Mo-site Al substitution at the coincidence interface joining tetragonal MoSi₂(110) to Si-terminated 3C-SiC(111), Mo-site substitutional solute 1.4 Å off the interface plane, 1 solute per 0.71 nm², 4:9 surface-cell ratio, 0.1° in-plane rotation, SiC under -2% and -2.3% strain | r²SCAN (remark: not checked against measurements; an idealized interface, with no sites tried inside the SiC) | E_seg vs. substitutional solute in bulk MoSi₂ (E_seg < 0: segregation favored) -1.12 eV
silicon adatom on the silicon-terminated (110) face of C49-phase ZrSi₂, lowest-energy displacement pattern found for the top atoms in the termination's own unit cell | RPBE (remark: the same calculation in r2SCAN missed its lab check on pure metals' adatoms; its lowest form is Si vacancy plus 2 × Si adatom; a lower path may exist; may not be converged with the cell's size; this form of the face wouldn't be stable in equilibrium) | barrier height for migration crosswise to [001] 1.76 eV | migration barrier across [001] relative to the lowest metastable state on the path 0.85 eV | height of the saddle point above the unreconstructed defect for motion across [001] 1.24 eV
zinc-blende GaAs [F-43m], As on Ga's site next to a vacancy of Ga, charge -2, spin 1/2, about Cs symmetry, nucleus: As with 3 Ga at 2.46 Å and 1 As at 2.58 Å, with the most spin | r2SCAN on HSE06 geometries (remark: the isotropic part lacks core polarization; in a test radical the isotropic part was over 25% off the all-electron value) | ⁷⁵As isotropic hyperfine coupling constant a_iso 270 MHz | ⁷⁵As anisotropic hyperfine constant b (A∥ = a + 2b) 58.6 MHz
cassiterite (tin(IV) oxide), Pt replacing Sn (Pt_Sn) | HSE (remark: a charge may not be stable) | highest thermodynamically stable charge state 2 e
bixbyite yttrium(III) oxide, Hf replacing Y complexed with Zr replacing Y (Hf_Y–Zr_Y), charge +1, spin 1/2, on the Y site with 6 O at a mean 2.28 Å and the Y site with 6 O at a mean 2.28 Å, about C1 symmetry, nucleus: O with 1 Zr at 2.13 Å and 3 Y at 2.26 to 2.33 Å, 2.13 Å from the atom with the most spin | DD-PBE0 on HSE06 geometries | ¹⁷O isotropic hyperfine coupling constant -10.4 MHz | ¹⁷O anisotropic hfi parameter (A∥ − a)/2 -5.46 MHz | ¹⁷O NQCC -1.42 MHz | spin density integrated over the atom's Voronoi cell 0.084 electrons
Ge (Fd-3m) with V on 0.781% of the Ge sites (3.4×10²⁰ cm⁻³), periodic array of neutral dopants, at the undoped r2SCAN lattice, no spin-orbit coupling, conduction band edge taken at L | LAK on r2SCAN geometries (remark: the same calculation in HSE06 missed its lab check) | calculated Δ(EC − EV) of the pristine host with the same density p of jellium-compensated holes 0.002 eV | shift of the absorption edge to higher energy in the dopant-free host with the same number of holes in jellium 0.402 eV | optical effective mass for the same hole doping modelled by a uniform neutralising background instead of dopants 0.279 m_0 | unscreened plasma frequency ħω_p (undoped host, same hole density, compensating jellium) 1.30 eV
fluorinated monoclinic HfO2(001), with 7.6 bridging F per nm², then modified (O replaced by 2 F: 0.9 per nm²), recoil ejection of HfF3 from the surface, kick along the outward normal to the group HfF3 as a whole with ligands that it shared with its neighbours, which has 4 Hf-O and 3 F-Hf bonds to the surface and whose Hf lies 2.30 Å below the highest atom, 1.06 nm² cell at 0 K | PBEsol on r2SCAN geometries (remark: not checked against measurements) | unrelaxed binding energy of HfF₃ (cost of removal as a neutral unit, all atoms fixed) 15.25 eV
zinc blende ZnO with Hf on 4.17% of the cation sites and compensating vacancies on 4.17% of the cation sites, stress-free, one quasi-random Zn44Hf2O48 cell | r²SCAN (remark: not checked against measurements) | cell parameter a 4.548 Å
α-cristobalite SiO2(101) with 4.9 single silanols per nm², reaction O-Zr(NMe2)2(OH)* + H2O → O-Zr(NMe2)(OH)2* + HNMe2 (co-reactant's ligand exchange; following O-H* + Zr(NMe2)4 → O-Zr(NMe2)3* + HNMe2 and then O-Zr(NMe2)3* + H2O → O-Zr(NMe2)2(OH)* + HNMe2; the grafted Zr is bonded to one O and one OH of the surface), 1.63 nm² cell | RPBE//r2SCAN+rVV10 (remark: r2SCAN+rVV10 missed its lab check on barriers; a barrierless path may exist; a lower path may exist) | energy barrier relative to the adsorbed reactants 0.40 eV | TS energy relative to isolated reactants 0.15 eV | backward activation energy from the adsorbed product complex 0.97 eV | effective activation barrier E_eff (maximum height of any state above any preceding state, desorption included) 0.40 eV
pristine copper (111) substrate, Cl atom (bonded to W, and to 2 Cu of the surface; one of 2 alike) of intact adsorbed WCl5, adsorbate coverage of 1.14 per nm² | RPBE ΔSCF on r2SCAN+rVV10 geometries (remark: its lab check passed, but had no case like this; may be in another magnetic state) | Cl 2p3/2 BE (vs. EF, one-point calibration to experiment) 198.24 eV
non-polar orthorhombic (Pbcn) Hf0.75Zr0.25O2 with Al on 6.25% of the cation sites and compensating vacancies on 1.56% of the O sites, stress-free, one quasi-random Hf23Zr7Al2O63 cell | r2SCAN+rVV10 | ECN of O 2.9 | average length of bonds to O 2.067 Å
amorphous Ir50Ti50, melt-quenched | LDA on PBEsol geometries (remark: a learned potential made the glass) | DOS(EF) 0.80 states/(eV atom)